{"formula": "(10-14) calcite-type TiBO3 surface", "xc": "r2SCAN", "ionization potential [eV]": 4.06}
{"formula": "Mg2MnF6", "sg": "P-31m", "case": "(10-11) surface", "xc": "r2SCAN+U", "ionization potential [eV]": 7.03}
{"formula": "(011) Sc2SeS2 surface", "sg": "Immm", "xc": "r2SCAN", "ionization potential [eV]": 6.22}
{"formula": "(100) Ga2Si2O7 surface", "sg": "C2/c", "xc": "r2SCAN", "ionization potential [eV]": 8.61}
{"formula": "(100) ordered Mg0.25Hg0.75S surface", "sg": "P-43m", "xc": "r2SCAN+rVV10", "ionization potential [eV]": 6.06}
{"formula": "(10-10) SnCuLa3S7 surface", "sg": "P6_3", "xc": "r2SCAN", "ionization potential [eV]": 5.71}
{"formula": "(311) MgBa2SeO6 surface", "sg": "Fm-3m", "xc": "r2SCAN", "ionization potential [eV]": 3.52}
{"formula": "(11-20) NaGeN surface", "sg": "P6_3mc", "xc": "r2SCAN+rVV10", "ionization potential [eV]": 3.21}
{"formula": "(101) Ga6Sr5O14 surface", "sg": "P2_1/c", "xc": "r2SCAN", "ionization potential [eV]": 5.74}
{"formula": "CuAu-I ordered InGaAs2", "sg": "P-4m2", "case": "(112) surface", "xc": "r2SCAN+rVV10", "ionization potential [eV]": 5.13}
{"formula": "(011) AuAgSe surface", "sg": "C2/m", "xc": "r2SCAN", "ionization potential [eV]": 5.56}
{"formula": "(010) ZrBiO3F surface", "sg": "P-1", "xc": "r2SCAN+rVV10", "ionization potential [eV]": 6.99}
{"formula": "La2SbH3", "sg": "C2/m", "case": "(20-1) surface", "xc": "r2SCAN", "ionization potential [eV]": 3.80}
{"formula": "Na6BeO4", "sg": "P63mc", "case": "(10-10) surface", "xc": "r2SCAN+rVV10", "ionization potential [eV]": 2.62}
{"formula": "Ba2La2Se5", "sg": "Cmce", "case": "(100) surface", "xc": "r2SCAN", "ionization potential [eV]": 2.87}
{"formula": "(111) HgRbSbSe3 surface", "sg": "P2_1/c", "xc": "r2SCAN+rVV10", "ionization potential [eV]": 4.98}
{"formula": "(11-22) NiKIO6 surface", "sg": "P312", "case": "spin-restricted", "xc": "r2SCAN+U", "ionization potential [eV]": 5.49}
{"formula": "CaTi4(PO4)6", "sg": "R-3", "case": "(10-14) surface", "xc": "r2SCAN", "ionization potential [eV]": 7.27}
{"formula": "BeHgGe2P4", "sg": "I-4", "case": "(100) surface", "xc": "r2SCAN", "ionization potential [eV]": 5.34}
{"formula": "(10-10) ZnNa6O4 surface", "sg": "P6_3mc", "xc": "r2SCAN", "ionization potential [eV]": 2.69}
{"formula": "(11-3) GaMnNd2O6 surface", "sg": "P2_1/c", "xc": "r2SCAN", "remark": "4f levels left out", "ionization potential [eV]": 5.30}
{"formula": "(100) MgB2O4 surface", "sg": "P2_1/c", "xc": "r2SCAN", "ionization potential [eV]": 5.50}
{"formula": "(0001) Mo2ZrO8 surface", "sg": "P-3m1", "xc": "r2SCAN", "ionization potential [eV]": 9.19}
{"formula": "(120) PdCd7Hg8O16 surface", "sg": "C2/m", "xc": "r2SCAN", "ionization potential [eV]": 4.72}
{"formula": "(110) PX-phase TiPbO3 surface", "xc": "r2SCAN", "ionization potential [eV]": 5.31, "measured": "TiPbO3 (P4mm): ionisation energy 6.9 eV (valence band maximum relative to vacuum)"}
{"formula": "(100) Ag2SiS3 surface", "sg": "Cmc2_1", "xc": "r2SCAN+rVV10", "ionization potential [eV]": 6.04}
{"formula": "(001) Ga2AgPSe2 surface", "sg": "I-4m2", "xc": "r2SCAN+rVV10", "ionization potential [eV]": 4.90}
{"formula": "(100) Ag2SiTe2Se surface", "sg": "Imm2", "xc": "r2SCAN+rVV10", "ionization potential [eV]": 5.09}
{"formula": "(100) ordered Mg0.25Hg0.75Se surface", "sg": "P-43m", "xc": "r2SCAN+rVV10", "ionization potential [eV]": 5.82}
{"formula": "(11-20) ordered Cd0.25Zn0.75O surface", "sg": "P3m1", "xc": "r2SCAN", "ionization potential [eV]": 5.88}
{"formula": "(11-1) beta-TaON surface", "sg": "P2_1/c", "xc": "PBEsol", "ionization potential [eV]": 6.36}
{"formula": "(10-1) TaBa2Li3N4 surface", "sg": "C2/c", "xc": "r2SCAN", "ionization potential [eV]": 2.06}